DFT results

Within r2SCAN+rVV10, the band of the Si-O stretch of OH bonded to In and Si (mixed with the motion of the slab's own bonds; one mode per cell) at the reacting site before the step In-O-H* + HfCl4 → In-O-HfCl3* + HCl (earlier: InMe3 binds at O-H and loses Me as CH4, then H2O replaces the grafted group's Me with OH, releasing CH4 (twice)) on α-cristobalite SiO2(101) slab bearing 4.9 single silanols (≡Si-OH) per square nanometer of surface (1.6 nm² cell) is found to have an average length of the stretching bonds of 1.679 angstrom, a bond-parallel Cartesian force constant k∥ between the two bonded atoms of 18.8 eV/Å² and a relative contribution of the named vibration to the band of 60 %.